First-principles data

monoclinic HfO2 (space group P21/c), F on O's site next to In on Hf's site, charge -1, spin 1/2, on the O site with 3 Hf at a mean 2.08 Å, about C1 symmetry, nucleus: O with 3 Hf at 2.11 to 2.20 Å and 1 In at 2.29 Å, 2.29 Å from the atom with the most spin
functional: HSE06
remark: this charge is never the stable one
isotropic ¹⁷O hyperfine constant A_iso: -44.3 MHz
anisotropic ¹⁷O hyperfine coupling constant b (A∥ = a + 2b): -3.16 MHz
¹⁷O CQ: 0.61 MHz
quadrupole asymmetry parameter: 0.82
Voronoi spin population of the atom: 0.036 electrons
s-orbital spin population in the atom's PAW sphere: 0.005 electrons

zircon-type ZrSiO₄, fluorine–hydrogen defect pair (F_O–Hᵢ), charge -1, spin 1/2, about C1 symmetry, nucleus: O with 1 Si at 1.61 Å and 2 Zr at 2.19 Å, 2.19 Å from the atom with the most spin, the lower in isotropic coupling's size of 2 such
functional: r²SCAN on HSE06 geometries
remark: in a test radical the isotropic part was over 25% off the all-electron value
isotropic ¹⁷O hyperfine constant A_iso: -2.29 MHz
anisotropic ¹⁷O hyperfine coupling constant b (A∥ = a + 2b): -1.40 MHz